Simulation summary

r2SCAN meta-GGA gives a S dopant on an O site in wurtzite zinc oxide (charge 0, atom: Zn with 3 O at 1.96 to 1.97 Å and 1 S at 2.24 Å, 2.2 Å from the defect) a Bader charge of Zn (ground state) of 1.19 e and a change in the Bader charge of Zn (from the perfect crystal) of -0.08 e. r²SCAN on r²SCAN+rVV10 geometries predicts that a surface Zn atom (bonded to 4 O; 1.7 Å below the adsorbate-free surface's top heavy atom) beside intact adsorbed SiH3(NiPr2) on clean surface of InGaZnO$_{4}$ in the amorphous phase (coverage 0.86 per nm²) (remark: one small patch, and a learned potential made the glass; partly dissociated, with a bond stretched by over 18%; at best metastable, as a reacted form is lower; a bond of the surface opens) has a Bader charge of Zn (ground state) of 1.31 e and a Bader charge of Zn (with the core hole, counting its charge) of 1.90 e.